When monoclinic ordered MgNi5As0.5P1.5 (space group #5) is calculated with HSE06 hybrid DFT, the mean density of states in a window of roughly ±0.4 eV centred on E_F is 0.371 states/eV per atom and the MgNi5P2–MgNi5As2 mixing energy (Immm endmembers as reference) is 3.132 meV atom⁻¹. When a tin-on-niobium substitution (Sn(Nb)) in trigonal NbMoN (space group #156) (1-in-9 replacement) is calculated with DFT (PBEsol), the mean density of states in a window of roughly ±0.4 eV centred on E_F is 0.599 states/eV per atom. We ran DFT-LDA on an aluminum-on-molybdenum substitution (Al(Mo)) in AlB2-type MoB2 (1-in-8 replacement) and found that its mean density of states in a window of roughly ±0.4 eV centred on E_F is 0.430 states/eV per atom. We ran r2SCAN meta-GGA on trigonal Sr6PtNi (space group #163) and found that its mean density of states in a window of roughly ±0.4 eV centred on E_F is 0.636 states/eV per atom.